Calculated properties

GGA-PBEsol predicts that the (100) surface of WTiO4 (Pmn21) (8.5 Å film) has a surface energy σ of 1.37 J/m2. r²SCAN predicts that the C54 TiSi2(001) surface (Fddd, orthorhombic) (12.8 Å slab) has a surface energy σ of 2.02 J/m2. GGA-PBEsol gives the half-Heusler MgCuSn(110) surface (10.9 Å slab) a surface energy σ of 1.00 J/m2. PW91 predicts that the (001) surface of FeSi-type OsSi (P213) (7.2 Å film) (remark: doubtful: it includes the strain energy of another functional's geometry) has a surface energy σ of 2.48 J/m2. revPBE predicts that the TiVGe2Si2(100) surface (C2, monoclinic) (6.3 Å slab) (remark: doubtful: it includes the strain energy of another functional's geometry) has a surface energy σ of 1.46 J/m2. r²SCAN gives the MoNi3(100) surface (Pmmn, orthorhombic) (6.4 Å slab) (remark: doubtful: it includes the strain energy of another functional's geometry) a surface energy σ of 2.48 J/m2. GGA-PBE predicts that the Ga4PAs2Sb(010) surface (Cm, monoclinic) (10.3 Å slab) has a surface energy σ of 0.52 J/m2. SevenNet-0 (machine-learned potential) predicts that the InBi(110) surface (F-43m, cubic) (14.5 Å slab) has a surface energy σ of 0.30 J/m2.